Computed values

orthorhombic Pb<sub>8</sub>Se<sub>5</sub>STe<sub>2</sub> (No. 22) / PET-OMat-S (machine-learned potential) (remark: doubtful: the cell's symmetry or starting geometry may have kept it from a lower structure) / energy relative to the composition-weighted average of Pb<sub>4</sub>Se<sub>3</sub>Te and Pb<sub>4</sub>S<sub>3</sub>Te in their Fmmm forms 3.396 meV atom⁻¹